Computed values

## reaction Pt(CH3)(Cp)* → Pt(CH3)* + (Cp)* on Pt(111)
rev-vdW-DF2 results
remark: the saddle has no imaginary mode on a rigid slab
Pt-C distance in the transition state (breaking bond): 3.06 Å
net Bader charge on the adsorbate in the transition state: 0.10 e
zero-point correction to the forward barrier: -0.04 eV